Zr5NbB4C (C2/m); r²SCAN+SOC (remark: doubtful: it includes the strain energy of another functional's geometry); ΔE_mix vs. C2/m Zr5NbC5 and C2/m Zr5NbB5 0.675 meV per atom